DFT results

Compound; System; Method; Remark; Shortest O–Zr bond length [Å]; Maximum bond distance r_max(O–Zr) [Å]; Surface–adsorbate O–Cl bond length [Å]
bare m-ZrO2(-111) surface; "surface O atom (bonded to 3 Zr, and to Cl of the adsorbate; 0.5 Å below the adsorbate-free surface's top heavy atom) beside intact adsorbed ClF3, coverage 0.75 per nm²"; r2SCAN+rVV10; at best metastable, as a reacted form is lower; 2.24; 2.42; 1.90